Simulation summary

r²SCAN+rVV10 shifted to the HSE06 gap run on C₁₅H₁₅N₃O₃S in P-1 finished: refractive index at 589 nm (at 45° from c) = 1.65, refractive index at 589 nm (at 39° from a) = 1.87, refractive index at 589 nm (at 31° from b) = 1.97
DFT-r2SCAN run on Pt₄MnLa₂Sb₃ in P-4m2 finished: resistivity times mean free path along worst axis = 37.3 ×10⁻¹⁶ Ω m²